DFT results

| compound | space group | system | functional | remark | electron effective mass [m_e] |
|---|---|---|---|---|---|
| MoWCd2O8 | P2 | +1.2% [001] uniaxial strain | DFT (PBEsol) | doubtful: the k-points may have missed a band edge, or a crossing of bands | 1.60 |